{"formula": "CO2", "sg": "P42/mnm", "xc": "TASK", "me* [m0]": 2.39}
{"formula": "InGa₄P₂As₃", "sg": "Imm2", "xc": "r²SCAN", "me* [m0]": 0.07}
{"formula": "GaAl7Sb2As6", "sg": "Pm", "xc": "OFR2", "me* [m0]": 0.29}
{"formula": "LiHg₂InSe₂S₂", "sg": "P4̄", "case": "(001) in-plane biaxial strain of +2%, no out-of-plane cell relaxation", "xc": "r²SCAN", "me* [m0]": 0.13}
{"formula": "Sb4TeSe3Cl4", "sg": "P3m1", "case": "-0.8% biaxial strain in the (0001) plane", "xc": "rVV10", "me* [m0]": 0.22}
{"formula": "NbReSe₄", "sg": "Pm", "xc": "rVV10", "me* [m0]": 0.67}
{"formula": "C₄Cl₆Ge₂O₄Ru", "sg": "P2₁/c", "case": "at a pressure of 3 GPa", "xc": "optB88-vdW", "remark": "doubtful", "me* [m0]": 2.93}
{"formula": "KCdInCl6", "sg": "P312", "xc": "r²SCAN", "me* [m0]": 0.63}
{"formula": "GaAl₄AsSb₄", "sg": "Imm2", "case": "at a pressure of 3 GPa", "xc": "revTPSS", "me* [m0]": 0.15}
{"formula": "C₂₂H₁₄N₂O₂S", "sg": "C2/c", "case": "biaxially strained by -0.8% in the (100) plane", "xc": "rVV10", "remark": "doubtful", "me* [m0]": 3.88}
{"formula": "H₆InGaN₂F₆", "sg": "Cm", "case": "biaxially strained by +2% in the (001) plane", "xc": "mBJ", "me* [m0]": 0.71}
{"formula": "Sr4SiGeO8", "sg": "Cmmm", "xc": "GGA-PBEsol", "me* [m0]": 0.43}